First-principles data

rev-vdW-DF2//r2SCAN+rVV10 run on otherwise clean Ge(001)-2×1, reaction Ga(CH3)2* → GaCH3* + CH3* (decomposition of an adsorbed fragment; the group's CH3 moves to a surface Ge atom that is three or more bonds from its site, and its Ga atom bonds to a surface Ge atom that is bonded to its site) at neighbouring atoms of two dimers in one row (Ge-Ga(CH3)2 and Ge-CH3), 2.56 nm² cell (remark: not checked against measurements; the surface rearranged as it relaxed) finished: net energy change on reaction, ΔE = -0.34 eV, best-site reaction energy to the product, among the sites sampled = -0.64 eV
r2SCAN+rVV10//rev-vdW-DF2 run on reaction Al(N(CH3)2)3Cl* → Al(N(CH3)2)3* + Cl* on Al/Cu-terminated θ-CuAl2(101) (remark: this method puts whole depositions too far uphill; the surface itself rearranges) finished: ΔE_r (each adsorbed species calculated separately) = -0.11 eV